{"compound": "WMo2Fe", "space_group": "Cmm2, orthorhombic", "method": "r²SCAN", "DOS(E_F) (with SOC) [per eV per atom]": 0.53}
{"compound": "YFe4Zn", "space_group": "F-43m, cubic", "method": "r²SCAN", "V_zz(Y) [×10²¹ V/m²]": 0.00, "V_zz(Fe) [×10²¹ V/m²]": -8.04, "η_Q(Fe)": 0.00, "V_zz(Zn) [×10²¹ V/m²]": 0.00}
{"compound": "FrCoVF6", "space_group": "C2/m", "method": "r²SCAN+U", "number of 3d electrons per cobalt atom in filled states": 7.1, "barycentre of the filled part of the Co 3d band referenced to the valence band edge E_v [eV]": -2.90, "number of 3d electrons per vanadium atom in filled states": 2.9, "barycentre of the filled part of the V 3d band referenced to the valence band edge E_v [eV]": -2.52, "number of 2p electrons per fluorine atom in filled states": 5.7, "barycentre of the filled part of the F 2p band referenced to the valence band edge E_v [eV]": -4.99}
{"compound": "Na2Co(HPO3)2", "space_group": "P2_12_12_1, orthorhombic", "method": "r²SCAN+U", "electron DOS effective mass [m_e]": 20, "effective conduction band density of states (300 K) [per cm³]": 2.3e+21, "separation between the lowest conduction band and the next one of the same spin [eV]": 0.00, "m_h* [m_e]": 17, "valence-band density-of-states effective mass [m_e]": 14, "N_v at 300 K [per cm³]": 1.3e+21}